First-principles data

Calculations on the reaction 3 MoCl5(g) + 6 SiH3CH3(g) → Mo3Si(s) + 5 SiCl3CH3(g) + 17/2 H2(g) + CH4(g) with CCSD(T) with measured sublimation enthalpies and rev-vdW-DF2's formation energy of the solid yield a ΔH_rxn(298 K) of -17.84 eV.